Simulation summary

- TiSi<sub>3</sub>O<sub>8</sub> (space group P3m1): optB88-vdW (remark: doubtful) electron effective mass 4.39 m₀
- CuInO<sub>2</sub> (space group P6<sub>3</sub>/mmc), nitrogen at the oxygen position, with 6.25% nitrogen: DFT (PBEsol) largest local magnetic moment (spin contribution) 0.179 μB
- PtSn, (10-10) slab, ~7 Å thick, outermost Sn replaced by Pb: DFT (PBEsol) nearest-neighbor distance averaged over all atoms 2.682 Å, vertical distance between the top and bottom atoms 5.923 Å, substituent–host NN distance in the slab 2.806 Å
- NiCdSn2, (10-10) film, about 7 Å thick (on the ordered crystal's own axes), with Ga for the outermost Sn: DFT-LDA DOS within ~0.2 eV of E<sub>F</sub> 0.417 states/eV per atom